O vacancy near the amorphous-Al$_2$O$_3$/bixbyite-In$_2$O$_3$(001) interface, 2.4 Å into the bixbyite In2O3 from interface 1, at a site bonded to 4 In by r²SCAN (remark: one site in one model; shallow levels aren't counted) -> most stable charge state from the valence-band maximum to the conduction-band minimum of bixbyite In$_2$O$_3$ 2 e